DFT results

ScIn2N3 (P-3m1), -1.5% biaxial strain in the (0001) plane / r²SCAN+rVV10 / volume: 11.9 Å³ per atom
GeIBr2 (C2/m), under 8 GPa pressure / HSE06+D3 / volume: 27.1 Å³ per atom
Al5N2P3 (R3m) / HSE03 / elastic constant C13: 60.74 GPa / elastic constant C33: 269.1 GPa / elastic constant C44: 50.94 GPa / Poisson's ratio (Hill average): 0.277 / Vickers hardness (empirical estimate): 8.896 GPa / longitudinal speed of sound in a polycrystal: 8.505 km/s
CaSr2SbBrCl2 (P4/mmm) / DFT-HSE06 / calculated band gap: 2.33 eV
BeAg2PbSe4 (I-4) / PET-OMat-S (machine-learned potential) / shear modulus (Hill average): 15.69 GPa / Young's modulus (Hill average): 42.40 GPa / elastic constant C11: 61.74 GPa / elastic constant C12: 42.83 GPa / elastic constant C13: 40.73 GPa / elastic constant C33: 57.68 GPa
ordered Ga0.5Al1.5NP (P3m1) / MACE-MPA-0 (machine-learned potential) / elastic constant C44: 39.37 GPa / Poisson's ratio (Hill average): 0.309 / Vickers hardness (empirical estimate): 6.533 GPa / longitudinal speed of sound in a polycrystal: 6.982 km/s / transverse speed of sound in a polycrystal: 3.670 km/s / elastic Debye temperature: 489.6 K
Al2SrTe4 (I422) / DFT-r2SCAN / lowest optical phonon at the zone centre (negative if imaginary): 40.64 cm⁻¹ / mean electronic relative permittivity: 6.414 / long-wavelength refractive index (mean over directions): 2.533
CuYSi (P4/nmm) / DFT-HSE06 / calculated band gap: 0.00 eV
ordered In0.25Al0.75Sb (Amm2) / HISS / calculated smallest direct gap: 1.703 eV
Bi2Au3NaKCs (R3m) / DFT-HSE06 / formation energy: -0.39 eV per atom
BaCu2GeS3Se (P1), -1% biaxial strain in the (100) plane / DFT-HSE06 / calculated smallest direct gap: 1.815 eV
tin carbide (P42/mnm) / DFT-HSE06 (remark: doubtful: the pseudopotential, basis or grid may have caused an error) / calculated smallest direct gap: 2.578 eV
B2 YRh (Pm-3m) / SCAN (remark: doubtful) / density of states within about 0.2 eV of the Fermi level: 0.320 states/eV per atom / mean Fermi velocity: 3.830 10⁵ m/s
ThSrF6 (Fm-3m) / DFT-PBEsol / Poisson's ratio (Hill average): 0.340
Nb4MoWC2N4 (Cm) / TM / formation energy: -0.76 eV per atom
P2Se (P21/m) / r²SCAN+D3(BJ) (remark: doubtful: the gap is so narrow that the bands may be inverted) / electron effective mass: 0.21 electron masses
ordered In0.2Ga0.8P0.6Sb0.4 (R3m), +3% biaxial strain parallel to (0001) / PET-OMAD-S+D3(BJ) (machine-learned potential) (remark: without LO-TO splitting) / highest zone-center phonon: 356 cm⁻¹
niobium ditelluride (P63/mmc) / HSE06+D3(BJ) / calculated band gap: 0.00 eV; vs experimental value: NbTe2 (C2/m): band gap = 0 eV (a metal, no gap)
SbNS2Cl6 (Immm), under 1 GPa pressure / HISS / calculated smallest direct gap: 3.346 eV
In3NAsSb (P3m1), ε_[1-100] = +1%, uniaxial / DFT-PBEsol (remark: doubtful) / phonon-limited resistivity at 300 K: 113.4 μΩ cm
TlTeS (P1), +1.5% biaxial strain parallel to (001) / DFT-r2SCAN / longest distance from Te to its first shell of neighbours: 3.217 Å / strain normal to the (001) plane: -1.560 %
RhV2C (P63/mmc) / DFT-PBEsol / lowest optical phonon at the zone centre (negative if imaginary): 76.61 cm⁻¹ / resistivity from phonons at 300 K (in the basal plane): 19.19 μΩ cm / resistivity from phonons at 300 K (along c): 29.01 μΩ cm / electron-phonon coupling constant λ: 0.452 / electrons' mean free path at 300 K: 4.523 nm
SrCs2F4 (I4/mmm), under 4 GPa pressure / DFT-PBEsol / volume: 21.3 Å³ per atom
Sr2Sb2O5 (C2/m) / DFT-r2SCAN / lowest optical phonon at the zone centre (negative if imaginary): 44.04 cm⁻¹